{"compound": "the gas-phase reaction SiCl(CH3)3 + SiF(OH)(OSiH3)2 → Si(CH3)3(OSiF(OSiH3)2) + HCl", "system": "second reactant: a molecular model of a silanol beside a fluoride; surface modeled: silica", "method": "transition-state theory with Eckart tunneling on r2SCAN-D4//ωB97X-D3(BJ)", "remark": "not checked against measurements", "log₁₀ of the second-order rate constant (cm³ molecule⁻¹ s⁻¹) in the infinite-pressure limit at 100 °C": -31.9, "log₁₀ of the second-order rate constant (cm³ molecule⁻¹ s⁻¹) in the infinite-pressure limit at 200 °C": -28.7, "log₁₀ of the second-order rate constant (cm³ molecule⁻¹ s⁻¹) in the infinite-pressure limit at 300 °C": -26.6, "log₁₀ of the second-order rate constant (cm³ molecule⁻¹ s⁻¹) in the infinite-pressure limit at 400 °C": -25.1}
{"compound": "gas-phase reaction CH3CH2OH + SiH(OSiH3)3 → H2 + Si(OSiH3)3(OCH2CH3)", "system": "second reactant: a molecular model of a hydride; surface modeled: silica", "method": "transition-state theory with Eckart tunneling on r2SCAN-D4//ωB97X-D3(BJ)", "remark": "not checked against measurements", "log₁₀ of the second-order rate constant (cm³ molecule⁻¹ s⁻¹) in the infinite-pressure limit at 100 °C": -28.9, "log₁₀ of the second-order rate constant (cm³ molecule⁻¹ s⁻¹) in the infinite-pressure limit at 200 °C": -26.1, "log₁₀ of the second-order rate constant (cm³ molecule⁻¹ s⁻¹) in the infinite-pressure limit at 300 °C": -24.2, "log₁₀ of the second-order rate constant (cm³ molecule⁻¹ s⁻¹) in the infinite-pressure limit at 400 °C": -22.9}
{"compound": "gas-phase reaction HfCpCl3 + SiH3NHSiH3 → Hf(N(SiH3)2)CpCl2 + HCl", "system": "second reactant: a molecular model of an imide bridge; surface modeled: silicon nitride", "method": "transition-state theory with Eckart tunneling on ωB97M-V//ωB97X-D3(BJ)", "remark": "not checked against measurements", "log₁₀ of the second-order rate constant (cm³ molecule⁻¹ s⁻¹) in the infinite-pressure limit at 100 °C": -27.0, "log₁₀ of the second-order rate constant (cm³ molecule⁻¹ s⁻¹) in the infinite-pressure limit at 200 °C": -24.8, "log₁₀ of the second-order rate constant (cm³ molecule⁻¹ s⁻¹) in the infinite-pressure limit at 300 °C": -23.4, "log₁₀ of the second-order rate constant (cm³ molecule⁻¹ s⁻¹) in the infinite-pressure limit at 400 °C": -22.3}
{"compound": "gas-phase reaction Si(CH3)3(NHSi(CH3)3) + cyclo[OSiH2OSiH2OSiH2OSiH2] → Si(CH3)3(NHSiH2OSiH2OSiH2OSiH2OSi(CH3)3)", "system": "second reactant: a molecular model of a siloxane ring of four Si; surface modeled: silica", "method": "transition-state theory with Eckart tunneling on r2SCAN-D4//ωB97X-D3(BJ)", "remark": "not checked against measurements", "log₁₀ of the second-order rate constant (cm³ molecule⁻¹ s⁻¹) in the infinite-pressure limit at 100 °C": -34.9, "log₁₀ of the second-order rate constant (cm³ molecule⁻¹ s⁻¹) in the infinite-pressure limit at 200 °C": -31.3, "log₁₀ of the second-order rate constant (cm³ molecule⁻¹ s⁻¹) in the infinite-pressure limit at 300 °C": -28.9, "log₁₀ of the second-order rate constant (cm³ molecule⁻¹ s⁻¹) in the infinite-pressure limit at 400 °C": -27.1}
{"compound": "the gas-phase oxygen transfer CuCl + N2O → CuOCl + N2", "method": "transition-state theory with Eckart tunneling on r2SCAN-D4//ωB97X-D3(BJ)", "remark": "the same calculation in ωB97M-V missed its lab check on rates; spin-contaminated; needs a change of spin, so may be far slower", "log10(k∞/cm³ molecule⁻¹ s⁻¹) at 100 °C on the singlet surface": -18.1, "log10(k∞/cm³ molecule⁻¹ s⁻¹) at 200 °C on the singlet surface": -16.8, "log10(k∞/cm³ molecule⁻¹ s⁻¹) at 300 °C on the singlet surface": -15.9, "log10(k∞/cm³ molecule⁻¹ s⁻¹) at 400 °C on the singlet surface": -15.2}
{"compound": "reaction ScCl3(g) + SiH4(g) → Sc(SiH3)Cl2(g) + HCl(g)", "method": "transition-state theory with Eckart tunneling on ωB97M-V//ωB97X-D3(BJ)", "remark": "not checked against measurements; in ωB97M-V at 300 °C it's limited by the products' separation, so only an upper bound", "log₁₀ of the second-order rate constant (cm³ molecule⁻¹ s⁻¹) in the infinite-pressure limit at 100 °C": -38.9, "log₁₀ of the second-order rate constant (cm³ molecule⁻¹ s⁻¹) in the infinite-pressure limit at 200 °C": -32.4, "log₁₀ of the second-order rate constant (cm³ molecule⁻¹ s⁻¹) in the infinite-pressure limit at 300 °C": -28.1, "log₁₀ of the second-order rate constant (cm³ molecule⁻¹ s⁻¹) in the infinite-pressure limit at 400 °C": -25.2}
{"compound": "addition reaction MoO2I2 + NH3 → Mo(NH2O)(OH)I2 in the gas phase", "method": "transition-state theory with Eckart tunneling on ωB97M-V//ωB97X-D3(BJ)", "remark": "not checked against measurements; part of the path wasn't followed, so the barrier may be higher; needs a change of spin, so may be far slower; may be far slower at low pressure", "log10 of the high-pressure-limit rate constant (cm³ molecule⁻¹ s⁻¹) for the triplet pathway at 100 °C": -50.8, "log10 of the high-pressure-limit rate constant (cm³ molecule⁻¹ s⁻¹) for the triplet pathway at 200 °C": -42.9, "log10 of the high-pressure-limit rate constant (cm³ molecule⁻¹ s⁻¹) for the triplet pathway at 300 °C": -37.8, "log10 of the high-pressure-limit rate constant (cm³ molecule⁻¹ s⁻¹) for the triplet pathway at 400 °C": -34.2}
{"compound": "exchange reaction MoO2Br2(g) + Si2H6(g) → MoH(O)2Br(g) + SiH3SiH2Br(g)", "method": "transition-state theory with Eckart tunneling on ωB97M-V//ωB97X-D3(BJ)", "remark": "not checked against measurements", "log₁₀ of the second-order rate constant (cm³ molecule⁻¹ s⁻¹) in the infinite-pressure limit at 100 °C": -30.1, "log₁₀ of the second-order rate constant (cm³ molecule⁻¹ s⁻¹) in the infinite-pressure limit at 200 °C": -26.8, "log₁₀ of the second-order rate constant (cm³ molecule⁻¹ s⁻¹) in the infinite-pressure limit at 300 °C": -24.6, "log₁₀ of the second-order rate constant (cm³ molecule⁻¹ s⁻¹) in the infinite-pressure limit at 400 °C": -23.1}